Calculated properties

Formula  Symmetry  Method  R(450 nm) [%]  R(550 nm) [%]  R(633 nm) [%]  R(650 nm) [%]
Ba3In2SnBi6  P-3m1  r2SCAN+rVV10  58  60  62  62